Computed values

Compound	System	Theory	Remark	C_Q(¹¹⁵In) [MHz]	Asymmetry parameter η of the electric field gradient tensor
low-density non-crystalline InGaZnO<sub>4</sub> (mass density 5.53 g/cm³)	In atom (bonded to 5 O; 3.66 Å from the defect) at an O vacancy holding one H (charge +1; as H on metal; the missing O was bonded to 3 Ga and 1 Zn; nearest metals Ga at 2.1 Å, Zn at 2.2 Å, Ga at 2.4 Å, Ga at 2.5 Å and Ga at 3.1 Å)	r2SCAN	such values missed their lab check, which had only other elements; a learned potential made the glass; the structure isn't a minimum in HSE06	329	0.53